Calculations on tetragonal InPtCu2 (I4/mmm, tetragonal) (in the Rh2PtIn lattice) with r2SCAN meta-GGA yield a density of states N(E) averaged over approximately E_F ± 0.2 eV of 0.340 states/eV per atom, an avg. Fermi velocity v_F of 10.32 10⁵ m/s, a Drude plasma energy ħω_p averaged over directions of 7.860 eV, a basal-plane Drude plasma energy ħω_p of 7.858 eV, a (ρλ)_avg over directions of 8.353 10⁻¹⁶ Ω m² and a basal-plane ρλ of 8.590 10⁻¹⁶ Ω m².
With HSE06 hybrid DFT, we obtain for rhombohedral CoNiS2 (R-3m, rhombohedral) a theoretical bandgap energy of 0.00 eV.